Simulation summary

Within LAK on r2SCAN geometries, α-Ga2O3 (R-3c) with W on 6.25% of the Ga sites (2.6×10²¹ cm⁻³) (periodic array of neutral dopants, at the undoped r2SCAN lattice, no spin-orbit coupling) (remark: not checked against measurements) is found to have a mean position of the minority-spin W d resonance in the conduction band with respect to the valence band top of 6.76 eV, an E − E$_V$ at the bottom of the minority-spin W d conduction-band level of 6.43 eV, a top of the minority-spin-channel W d band inside the conduction band, referenced to the VBM of 7.07 eV, an occupation of the minority-spin W d state in the CB of 0.0 % and a W character of the minority-spin W d resonance in the conduction band of 65 %.